Computed values

CaCuIn₂(010) (Cmcm, orthorhombic), 10.6 Å thick film | DFT (LDA) | surface energy: 0.9 J m⁻²
Y₃CoTe(110) (P2₁/m, monoclinic), 13.8 Å thick film | DFT-HSE06 (remark: doubtful: it includes the strain energy of another functional's geometry) | surface energy: 1.1 J m⁻²
Sc₂AuAl₃(10-10) (P6₃/mmc, hexagonal), 9.3 Å thick film | PET-OMAD-S (machine-learned potential) | surface energy: 1.4 J m⁻²
Ni₄ZnAl(100) (C2/m, monoclinic), 7.6 Å thick film | HISS (remark: doubtful: it includes the strain energy of another functional's geometry) | surface energy: 2.1 J m⁻²
Ti6NO2 (P-31m), (11-20) surface, 10.2 Å film | DFT-HSE06 (remark: doubtful: it includes the strain energy of another functional's geometry) | surface energy: 2.8 J m⁻²
MgZnTe2 (Pnma), (001) surface, 11.5 Å film | DFT-HSE06 | surface energy: 0.3 J m⁻²
La₂Ni₂Ga(100) (P4/mbm, tetragonal), 3.6 Å thick film | DFT (LDA) (remark: doubtful: it includes the strain energy of another functional's geometry) | surface energy: 1.3 J m⁻²
Sr₂PtNiO₆(11-20) (R-3, rhombohedral), 11.1 Å thick film | HSEsol (remark: doubtful: it includes the strain energy of another functional's geometry) | surface energy: 1.2 J m⁻²
AlSb(010) (Cm, monoclinic), 6.4 Å thick film | DFT-r2SCAN (remark: doubtful: it includes the strain energy of another functional's geometry) | surface energy: 0.3 J m⁻²
MnFe₂Ni₂(110) (P4/mmm, tetragonal), 5.2 Å thick film | MEAM (force field) | surface energy: 2.0 J m⁻²
Ga5N2P2As (Imm2), (100) surface, 7.3 Å film | GAM (remark: doubtful: it includes the strain energy of another functional's geometry) | surface energy: 0.6 J m⁻²
InSnI₃(110) (C2/m, monoclinic), 17.2 Å thick film | SOGGA (remark: doubtful: it includes the strain energy of another functional's geometry) | surface energy: 0.1 J m⁻²